r²SCAN run on Ta3Pt5Sb5 (C2) finished: magnetic moment = 0.00 μ_B/atom
vdW-DF3-opt2 run on Sb4Te2S (R-3m) finished: magnetic moment = 0.00 μ_B/atom
r2SCAN+rVV10 run on ScVAsSe2 (P2/c) finished: magnetic moment = 0.00 μ_B/atom
r²SCAN run on NbSn (P6_3/mmc) finished: magnetic moment = 0.00 μ_B/atom
r²SCAN run on BaInNb2N5 (P6_3/mmc) finished: magnetic moment = 0.00 μ_B/atom
r²SCAN run on Mg2Nb2MnIr3 (Pn-3m) (remark: the magnetic order is undecided) finished: magnetic moment = 0.05 μ_B/atom
r²SCAN run on Hf5Nb3 (Pmma) finished: magnetic moment = 0.00 μ_B/atom
r2SCAN+rVV10 run on PbInTeI (Pmm2) finished: magnetic moment = 0.00 μ_B/atom
r²SCAN run on Lu4FeCo3C4 (P4_2/mmc) finished: magnetic moment = 0.00 μ_B/atom
r²SCAN run on Ba4TiIr2O12 (P6_3mc) (remark: the magnetic order is undecided) finished: magnetic moment = 0.00 μ_B/atom
r²SCAN run on Ga2ReN3 (Cm) finished: magnetic moment = 0.00 μ_B/atom
r2SCAN+rVV10 run on SnC (P-3m1) (remark: the magnetic order is undecided) finished: magnetic moment = 0.01 μ_B/atom
r2SCAN+rVV10 run on ZrW2O7 (Pc) finished: magnetic moment = 0.00 μ_B/atom
r²SCAN run on Sc4N (R-3m) (remark: the magnetic order is undecided) finished: magnetic moment = 0.30 μ_B/atom
r²SCAN run on Ti2NbMo (Fm-3m) finished: magnetic moment = 0.00 μ_B/atom
r²SCAN run on InAlO (R-3m) finished: magnetic moment = 0.00 μ_B/atom
r²SCAN run on MnCo2Rh (F-43m) finished: magnetic moment = 2.17 μ_B/atom
r2SCAN+U run on BaMnCrO6 (Pc) finished: magnetic moment = 0.00 μ_B/atom
r²SCAN run on Y6Mn3Ni7Ga2 (C2/m) finished: magnetic moment = 0.00 μ_B/atom
r²SCAN run on MgMn3Te6 (P-31c) finished: magnetic moment = 1.10 μ_B/atom
r2SCAN+U run on HfTi3O5 (P3) (remark: the magnetic order is undecided) finished: magnetic moment = 0.21 μ_B/atom
r²SCAN run on Mn12RuSn3 (Im-3m) finished: magnetic moment = 0.00 μ_B/atom
r²SCAN run on NdCrAsO (P4/nmm) (remark: 4f moments left out) finished: magnetic moment = 0.00 μ_B/atom
r²SCAN run on CdFe2Te4 (I-42m) finished: magnetic moment = 0.00 μ_B/atom